DFT results

Crystal	Space group	Case	Functional	Remark	Minimum Mn/Sb site-exchange energy [eV]
LaMnSb2	P4/nmm	elements: Mn and Sb	r2SCAN+rVV10	another defect is cheaper	3.20